DFT results

1. reaction Mo(N(CH3)2)4* → Mo(N(CH3)2)3* + N(CH3)2* on Mo(110) precovered with 4.6 NH per nm², simulation cell of 1.75 nm² in the surface plane: harmonic transition-state theory on RPBE//rev-vdW-DF2 (remark: may be too fast, as any rise to the separated fragments isn't counted) log₁₀ of the reaction probability per gas-surface collision at 300 °C, without blocking by the layer -16.6